Computed values

formula & system & theory & remark & result \\
\hline
amorphous multicomponent oxide with In, Ga and Zn cations in a mole ratio of 3:1:2 & In atom (bonded to 6 O; 3.86 Å from the defect) at interstitial H (charge +1; as a hydroxyl; nearest metals Zn at 2.2 Å, Ga at 2.5 Å, In at 2.6 Å, In at 2.9 Å and In at 2.9 Å) & r2SCAN & such values missed their lab check, which had only other elements; a learned potential made the glass & ¹¹⁵In C_Q -182 MHz; EFG asymmetry parameter η 0.80 \\
Pt(111) surface carrying 7.5 adsorbed iodine atoms per nm², with no termination before adsorption & reaction HI(g) → I(surface) + 1/2 H2(g), cell area 0.80 nm² & rev-vdW-DF2//r2SCAN+rVV10 & r2SCAN+rVV10 missed its lab check; a rebuilt layer, which a real surface needn't reach; r2SCAN+rVV10's magnetism here may be an artefact & mean reaction energy between zero coverage and this coverage -1.23 eV \\